With r²SCAN+rVV10, we obtain for a freestanding nanosheet of polar Pmn2_1-phase HfO$_{2}$ with (110) faces and 5 cation layers (indexed on a 3.4 × 5.1 × 3.8 Å cell, at -1.5% biaxial strain, bare) (remark: not checked against measurements) an ECN of cation layer 1 from each surface, averaged over the two sides of 5.7, an ECN of cation layer 2 from each surface, averaged over the two sides of 6.7 and an ECN of cation layer 3 from each surface, averaged over the two sides of 6.6.